Simulation summary

Within DFT (LDA), a bilayer of α-In2Se3-type Al2Te3 (fourfold side down) on α-In2Se3-type Al2Te3 (fourfold side up) in AcBbA CbBaC stacking (site order: bottom to top, uppercase = anion) (remark: not checked against measurements) is found to have an energy relative to AcBbA BaAcB stacking of -4.44 meV per unit cell, a vertical separation between the closest atomic planes of neighboring layers of 3.324 Å, an ω_shear (rigid layers) of 13.2 cm^-1 and an interlayer breathing frequency ωLB in the rigid-layer model of 20.7 cm^-1.